formula & functional & CBO (second layer relative to the first layer) [eV] & VBO (first layer relative to the second layer) [eV] & calculated energy gap of the first layer [eV] & calculated energy gap of the second layer [eV] \\
\hline
Al0.3125Ga0.6875As0.4375P0.5625/In0.1875Ga0.8125P on In0.1875Ga0.8125P(001) & HSE06 + SOC & 0.104 & 0.072 & 2.025 & 2.201 \\